Computed values

Ag2Bi3NaS6 (No. 12) / r2SCAN / occupied S 3p band centre relative to the VBM -2.78 eV
CeI6Mn (No. 162) / r2SCAN+U+rVV10 / occupied I 5p band centre relative to the VBM -1.55 eV
Ba2ZnThTe5 (Cmc21) / r2SCAN+rVV10 / occupied Th 5f band centre relative to the VBM -1.25 eV / per-atom electron population of the occupied Te(5s) states 1.8 / occupied Te 5s band centre relative to the VBM -10.26 eV / per-atom electron population of the occupied Te(5p) states 4.9 / occupied Te 5p band centre relative to the VBM -1.79 eV
Au2B2SeS3 (C2) / r2SCAN / occupied S 3p band centre relative to the VBM -4.55 eV
α-NaFeO2-type CeKS2 / r2SCAN+rVV10 / occupied S 3p band centre relative to the VBM -3.06 eV
AgBaS3Y (No. 63) / r2SCAN / occupied S 3p band centre relative to the VBM -2.19 eV
Cl3I3TeTl8 (No. 166) / r2SCAN+rVV10 / occupied Te 5p band centre relative to the VBM -1.14 eV / per-atom electron population of the occupied I(5p) states 5.2 / occupied I 5p band centre relative to the VBM -1.92 eV / per-atom electron population of the occupied Cl(3p) states 5.4 / occupied Cl 3p band centre relative to the VBM -2.97 eV
C6H2Cl3I (No. 14) / r2SCAN+rVV10 / occupied Cl 3p band centre relative to the VBM -3.32 eV
AgGaGeS4 (No. 82) / r2SCAN / occupied Ge 4s band centre relative to the VBM -10.08 eV / per-atom electron population of the occupied Ge(4p) states 2.2 / per-atom electron population of the occupied S(3p) states 4.6 / occupied S 3p band centre relative to the VBM -2.66 eV
AlCaKTe3 (No. 63) / r2SCAN+rVV10 / occupied Te 5p band centre relative to the VBM -1.76 eV
Cs2Cu4La4S9 (No. 12) / r2SCAN+rVV10 / occupied Cu 3d band centre relative to the VBM -1.87 eV / per-atom electron population of the occupied S(3p) states 4.8 / occupied S 3p band centre relative to the VBM -2.95 eV
AgCe2Cs3Se6 (No. 12) / r2SCAN+rVV10 / occupied Ce 4f band centre relative to the VBM -0.82 eV / per-atom electron population of the occupied Se(4p) states 4.7 / occupied Se 4p band centre relative to the VBM -1.58 eV
CdCu2S3SiTe (No. 8) / r2SCAN / occupied Te 5s band centre relative to the VBM -11.58 eV / per-atom electron population of the occupied Te(5p) states 4.7 / occupied Te 5p band centre relative to the VBM -3.01 eV / per-atom electron population of the occupied S(3p) states 4.9 / occupied S 3p band centre relative to the VBM -4.24 eV
Cu2HfMnS4 (No. 121) / r2SCAN / occupied S 3p band centre relative to the VBM -3.74 eV
Cl4CoTl (No. 2) / r2SCAN+U+rVV10 / occupied Cl 3p band centre relative to the VBM -1.95 eV
Rb2Te3Zr (No. 14) / r2SCAN+rVV10 / occupied Te 5p band centre relative to the VBM -1.66 eV
Br9CuTl3 (No. 9) / r2SCAN+U+rVV10 / occupied Br 4p band centre relative to the VBM -1.74 eV
In5IBr4 (C2/m) / r2SCAN+rVV10 / occupied Br 4p band centre relative to the VBM -3.32 eV
GaMnSe3Tl (No. 11) / r2SCAN+rVV10 / occupied Ga 4s band centre relative to the VBM -8.14 eV / per-atom electron population of the occupied Ga(4p) states 1.7 / per-atom electron population of the occupied Se(4p) states 4.6 / occupied Se 4p band centre relative to the VBM -3.35 eV
CdCsPrSe3 (No. 63) / r2SCAN+rVV10 / occupied Se 4p band centre relative to the VBM -1.45 eV
K2PuS4Sn (No. 10) / r2SCAN+rVV10 / occupied Sn 5s band centre relative to the VBM -5.12 eV / per-atom electron population of the occupied Sn(5p) states 1.6 / per-atom electron population of the occupied S(3p) states 4.7 / occupied S 3p band centre relative to the VBM -2.67 eV
ordered SnTe0.5S1.5 (No. 12) / r2SCAN+rVV10 / occupied Te 5p band centre relative to the VBM -1.79 eV / per-atom electron population of the occupied S(3p) states 4.6 / occupied S 3p band centre relative to the VBM -2.51 eV
As3K5Sn (No. 14) / r2SCAN+rVV10 / occupied As 4s band centre relative to the VBM -9.30 eV / per-atom electron population of the occupied As(4p) states 4.4 / occupied As 4p band centre relative to the VBM -0.99 eV
Al2As2Ba (No. 14) / r2SCAN+rVV10 / occupied As 4p band centre relative to the VBM -2.51 eV
Br4I2K2Pa (No. 12) / r2SCAN+rVV10 / occupied I 5p band centre relative to the VBM -2.64 eV / per-atom electron population of the occupied Br(4p) states 5.4 / occupied Br 4p band centre relative to the VBM -3.47 eV
Ag2Cr3NbS8 (No. 10) / r2SCAN / occupied S 3p band centre relative to the VBM -3.30 eV
Ra2Cu2ThSe5 (C2/m) / r2SCAN+rVV10 / occupied Se 4p band centre relative to the VBM -2.77 eV
Rb2BaCeS4 (Imma) / r2SCAN+rVV10 / occupied Ce 4f band centre relative to the VBM -0.68 eV / per-atom electron population of the occupied S(3p) states 5.0 / occupied S 3p band centre relative to the VBM -1.12 eV
Cl8CsGa2In (No. 147) / r2SCAN+rVV10 / occupied Ga 4s band centre relative to the VBM -8.64 eV / per-atom electron population of the occupied Ga(4p) states 1.5 / per-atom electron population of the occupied Cl(3p) states 5.4 / occupied Cl 3p band centre relative to the VBM -2.44 eV
AgI3KTl (No. 11) / r2SCAN+rVV10 / occupied Ag 4d band centre relative to the VBM -2.89 eV / per-atom electron population of the occupied I(5p) states 5.5 / occupied I 5p band centre relative to the VBM -1.27 eV
SSeTl (No. 5) / r2SCAN+rVV10 / occupied S 3p band centre relative to the VBM -4.23 eV
KMgInP2 (C2/m) / r2SCAN+rVV10 / occupied P 3p band centre relative to the VBM -1.66 eV